- NbPtGe in No. 62, at the r2SCAN equilibrium geometry, lattice constants ordered b < a < c: HSE06 + Boltzmann transport with a constant mean free path (remark: the same calculation in r2SCAN missed its lab check) ordinary Hall effect (OHE) coefficient in a weak a-axis magnetic field at 295 K (negative for electrons) -1.61 ×10⁻¹⁰ m³/C, low-field Hall coefficient R_0 for H ∥ b at T = 295 K -7.98 ×10⁻¹⁰ m³/C, low-field ordinary R_H (295 K, H ∥ c) -3.86 ×10⁻¹⁰ m³/C, directionally averaged low-field Hall coefficient R_0 at T = 295 K -4.48 ×10⁻¹⁰ m³/C
- Sr₂Pt₂Cd in No. 71, crystal structure from r²SCAN, cell edges a, b, c in order of increasing length: HSE06 + Boltzmann transport with a constant mean free path (remark: the same calculation in r2SCAN missed its lab check; a component's sign depends on the scattering that is assumed) ordinary Hall effect (OHE) coefficient in a weak a-axis magnetic field at 295 K (negative for electrons) -0.210 ×10⁻¹⁰ m³/C, low-field Hall coefficient R_0 for H ∥ b at T = 295 K -1.33 ×10⁻¹⁰ m³/C, low-field ordinary R_H (295 K, H ∥ c) -0.742 ×10⁻¹⁰ m³/C, directionally averaged low-field Hall coefficient R_0 at T = 295 K -0.761 ×10⁻¹⁰ m³/C